| crystal | system | functional | remark | electron-impact TICS at 200 eV [Å²] | electron-impact TICS at 500 eV [Å²] | electron-impact TICS at 1000 eV [Å²] |
|---|---|---|---|---|---|---|
| gaseous (CF3CO)2O | name: trifluoroacetic anhydride | binary-encounter-Bethe (BEB) theory on G0W0 levels//ωB97X-D3(BJ) | not checked against measurements | 15.1 | 9.99 | 6.37 |
| gaseous TaF4(OiPr) | name: tetrafluoro(isopropoxo)tantalum | binary-encounter-Bethe (BEB) theory on G0W0 levels//ωB97X-D3(BJ) | not checked against measurements | 15.6 | 9.85 | 6.16 |